DFT results

In2Mg4LiNaSe8 (space group Pm)
functional: PBEsol
formation energy: -1.0 eV/atom

GaAlAg12In2 (space group I4/mmm)
functional: r²SCAN
formation energy: 0.0 eV/atom